DFT results

Task: estimate the GGA-PBEsol result for ordered ZnS<sub>0.75</sub>Te<sub>0.25</sub> in #8.
Answer: Hill-averaged shear modulus G<sub>H</sub> 29.99 GPa, aggregate Young's modulus Y (VRH) 78.42 GPa, Poisson's ratio (Hill) 0.307, aggregate compressional wave velocity V<sub>P</sub> 4.769 km/s, isotropic aggregate V<sub>S</sub> 2.515 km/s and Debye characteristic temperature from elastic data 302.3 K

Task: estimate the PET-MAD-S 1.6 (machine-learned potential) result for PbCd<sub>2</sub>SSe<sub>2</sub> in #164.
Answer: Hill-averaged shear modulus G<sub>H</sub> 26.25 GPa, aggregate Young's modulus Y (VRH) 69.11 GPa, second-order elastic constant C<sub>11</sub> 93.82 GPa, second-order elastic constant C<sub>12</sub> 46.44 GPa, second-order elastic constant C<sub>13</sub> 46.61 GPa and second-order elastic constant C<sub>33</sub> 97.26 GPa